Computed values

single Pd adatom at a square-microfacet (A-type) step on the Au(111) surface
functional: transition-state theory on RPBE with r²SCAN+rVV10's prefactor
remark: the same calculation in r2SCAN+rVV10 missed its lab check on barriers; only a scale, as the barrier is under 3 kT
Γ_hop per path on the terrace at 400 °C: 1.4e+11 s⁻¹

single Ni atom adsorbed at the B step edge (triangular microfacet) of Rh(111)
functional: transition-state theory on PBEsol
remark: the same calculation in r2SCAN+rVV10 missed its lab check on barriers; only a scale, as the barrier is under 3 kT
Γ_hop per path on the terrace at 400 °C: 1.2e+11 s⁻¹